First-principles data

compound & symmetry & theory & result \\
\hline
trigonal BaMgMnBi2 intermetallic & No. 156 & r2SCAN & largest atomic moment 4.45 μB; magnetisation 0.00 T; lead of parallel spins over the best other order -35 meV per magnetic atom \\
Mg2TaN3 & C2/m & DD-r2SCANH with spin-orbit coupling & theoretical band gap 2.39 eV \\